First-principles data

1. Ga2OSc4 [I4/mmm, no. 139]: Boltzmann equation in r²SCAN (remark: without scattering by electrons; metallic, and in good metals electrons carry most of the heat; the lattice part leaves out scattering by electrons, so may be too high) κL anisotropy (max/min) at 300 K from the r²SCAN phonon BTE 2.93, lattice thermal conductivity along the least conductive direction at 300 K (BTE, r2SCAN) 2.85 W/mK, lattice thermal conductivity (κxx + κyy + κzz)/3 at 300 K (r2SCAN, BTE) 6.53 W/mK, average lattice thermal conductivity at 300 K for a grain size of 20 nm (r2SCAN) 3.14 W/mK
2. SSb3Y4 [R-3m, no. 166]: r²SCAN+rVV10 plasma energy along the a direction 3.39 eV, ωp (E ∥ b) 3.39 eV, c-axis plasma frequency 2.03 eV, ωp (maximum over directions) 3.39 eV
3. GaInMgO4 [R3m, no. 160]: r²SCAN high-frequency dielectric constant ε∞ (r2SCAN) 3.68
4. BiGeLa [Cmcm, no. 63]: r²SCAN+rVV10 magnetic moment 0.0 μ_B/atom
5. Ag5Cl12In2 [C2/m, no. 12]: HSEsol cell volume per atom 24 Å³/atom
6. AgAlGeSe4 [I-4]: G0W0@r²SCAN (with r²SCAN's spin-orbit coupling added) theoretical ΔEg (direct minus fundamental, SOC-corrected G0W0) 0.00 eV
7. m-hafnia, gap: HSE06, wavelength: 589, thickness: 500: r²SCAN theoretical Kane parameter Ep for the transition across the lowest direct bandgap 0.54 eV
8. FeNb8 [R-3, no. 148]: r²SCAN+rVV10 cell volume per atom 17 Å³/atom
9. diopside (calcium magnesium metasilicate): r²SCAN compression modulus 116 GPa; vs observed: bulk modulus 114 GPa (diopside, 300 K)
10. In2N2NbTi3 [P3m1, no. 156]: GGA-PBEsol magnetic moment 0.0 μ_B/atom
11. In12O19Sr [P63/mmc, no. 194]: r²SCAN theoretical bandgap 1.0 eV
12. Nd2MgNi2 [P4/mbm]: r²SCAN ΔEf -0.3 eV per atom
13. hexagonal tungsten carbide [P-6m2, no. 187]: r²SCAN, harmonic phonon cutoff frequency from r2SCAN 756 cm^-1, r2SCAN minimum phonon frequency ω_min over cell-doubling modes (< 0 if imaginary) 171 cm^-1, upper-to-lower edge frequency ratio of the lowest phonon band gap (r2SCAN, 1 if no gap) 1.86, r2SCAN harmonic volumetric specific heat at 298 K 2.771 MJ/(m³·K)
14. (302) BaKPSe4 surface [Pnma, no. 62]: r²SCAN+rVV10 (remark: perhaps lowered by a distortion) surface formation energy 0.3 J/m²
15. As2SeY3 [Immm, no. 71]: phonons alone in r²SCAN, at 300 K r2SCAN electron mean free path at 300 K 13.3 nm
16. (10-1) β′-molybdenum(VI) oxide surface: r²SCAN+U (remark: perhaps lowered by a distortion) surface formation energy 0.5 J/m²
17. Sr2NbO4 [I4/mmm]: r²SCAN magnetic moment 0.0 μ_B/atom
18. MgMnTe2 [P-4m2, no. 115]: HSE06 thermal-conductivity-weighted median phonon mean free path at 300 K from HSE06 BTE calculations 261.6 nm, relative contribution of four-phonon processes to the scattering of heat-carrying modes at 300 K, from the Boltzmann transport equation with HSE06 25.1 %
19. MAX-phase CGaMo2: r²SCAN r2SCAN pairing gap variation over the Fermi surface, with spin-orbit correction if any 53 %, clean-limit London penetration depth (r2SCAN, with any spin-orbit correction) 51 nm, ξ0 (clean limit, r2SCAN + any SOC correction) 36 nm, product λ⟨ω²⟩ of EPC constant and mean square phonon frequency in r2SCAN, with any SOC correction 826 meV², logarithmic average phonon frequency ω_log in r2SCAN, including any spin-orbit correction 20.4 meV
20. tantalum diantimonide [C2/m, no. 12]: optB86b-vdW magnetic moment 0.0 μ_B/atom
21. AgGeInS4 [I-4, no. 82]: r²SCAN+rVV10 compression modulus 40 GPa
22. PtSiSr [P-6m2, no. 187]: r²SCAN shear elastic modulus 26 GPa, elastic modulus (E) 72 GPa
23. HfRhZn [Pnma]: r²SCAN+rVV10 cell volume per atom 16 Å³/atom
24. wurtzite beryllia [P63mc, no. 186]: an optimally tuned hybrid (PBE-based) theoretical Eg^dir − Eg (optimally tuned hybrid) 0.00 eV, short-range HFX fraction αSR (tuned) 36.6 %, Wannier function spread (tuning orbital) 0.81 Å²
25. AsCdIn3Te4 [P1, no. 1]: HSEsol cell volume per atom 33 Å³/atom
26. (20-21) Ge6HfMn6 surface [P6/mmm, no. 191]: r²SCAN surface formation energy 1.5 J/m²
27. Cs2CeO3 [Cmc21]: Boltzmann equation in r²SCAN mean fractional phonon linewidth at T = 300 K from r²SCAN Boltzmann transport calculations 9.28 %
28. rhombohedral neodymium oxyfluoride: rev-vdW-DF2 crystallographic density Dx 6.63 g cm⁻³, decomposition energy ΔEd (compound minus competing phases) -51 meV atom⁻¹; vs observed: NdOF (phase not stated): density 6.69 g/cm³
29. thorium titanate [C2/c, no. 15]: HSE06 theoretical Eg^dir 5.12 eV, bandgap calculated with spin–orbit coupling (SOC) 4.93 eV, crystallographic density Dx 6.48 g cm⁻³, decomposition energy ΔEd (compound minus competing phases) 10 meV atom⁻¹; vs observed: density 6.462 g/cm³ (α, synthetic, flux method, X-ray diffraction)
30. Au9SrZn3 [C2/m, no. 12]: Meep, on r²SCAN wire-grid polarisation extinction ratio for 365 nm light 17.1 dB, 365 nm transmittance as a wire-grid polarizer 61 %
31. Ga4Sb2SeSn [I-42m, no. 121]: r²SCAN's bands fitted to HSE06's (with spin-orbit coupling) Eg of the adopted band structure in HSE06 with spin-orbit interaction 0.59 eV
32. BiO2Y2 [I4/mmm, no. 139]: r²SCAN crystallographic density Dx 6.89 g cm⁻³, decomposition energy ΔEd (compound minus competing phases) -62 meV atom⁻¹, atomisation energy per atom 6.18 eV per atom, DOS(EF) 0.12 per eV per atom